clean copper (100) surface, ordered monolayer of the phosphonic acid C11H25O3P (R-PO(OH)2 → RPO3H* + ½ H2, R = undecyl), molecules packed at 5.26 per nm², 2 to a cell
functional: r2SCAN+rVV10 on rev-vdW-DF2 geometries
remark: not checked against measurements; a proton has passed between the heads, so the equation gives their average form
reaction energy per molecule (from the uncoated surface and the gas, negative if favourable): -2.87 eV